| Crystal | System | Theory | Remark | Result |
|---|---|---|---|---|
| hydroxylated (101) surface of α-cristobalite SiO$_{2}$, 4.9 OH nm⁻², all single silanols | reaction O-H* + CoCl2(tmeda) → O-CoCl(tmeda)* + HCl (first ligand exchange; tmeda = tetramethylethylenediamine), 1.63 nm² cell | HSE06-D3(BJ)//r²SCAN+rVV10 | not checked against measurements | binding energy before reaction (negative if bound) -1.32 eV; reaction energy ΔE, separated reactants → separated products -0.15 eV; ΔE$_{rxn}$ from the separated reactants to the separated products, at the most favourable site found -0.31 eV; energy of reaction from isolated reactants to adsorbed products, before any product desorbs -0.28 eV; desorption energy of the gaseous product 0.13 eV |
| β-Si3N4(0001) with 6.0 NH2 and 6.0 NH per nm² | reaction N-H* + PO(OMe)3 → N-PO(OMe)2* + MeOH (first ligand exchange), 1.50 nm² cell | HSE06-D3(BJ)//r²SCAN+rVV10 with a CCSD(T) cluster correction | not checked against measurements | initial-state adsorption energy ΔE$_{ads}$ (negative if energetically favourable) -0.68 eV; overall reaction energy ΔE (isolated reactants → isolated products) -0.35 eV; E(adsorbed products before desorption) − E(separated reactants) -0.73 eV; desorption energy of the gas-phase product 0.38 eV |